{"compound": "tetragonal TaCo8", "space_group": "I4/mmm", "system": "(101)-oriented surface, 9.6 Å film", "method": "r2SCAN+rVV10", "calculated VBM–CBM gap [eV]": 0.0}
{"compound": "cubic VPd12", "space_group": "Im-3", "system": "Au replacing Pd (Au_Pd), 1 in 24", "method": "r²SCAN", "DOS within ~0.4 eV of EF [states/eV per atom]": 1.167}
{"compound": "tetragonal Au6CuIn2", "space_group": "P42/mnm", "system": "(001)-oriented surface, 6.0 Å film", "method": "HSE", "remark": "doubtful: it includes the strain energy of another functional's geometry", "surface formation energy [J/m^2]": 1.0}
{"compound": "hexagonal TiWMo2Co12", "space_group": "P-6m2", "system": "Re replacing Mo (Re_Mo), 1 in 6", "method": "DFT-LDA", "DOS within ~0.4 eV of EF [states/eV per atom]": 0.976}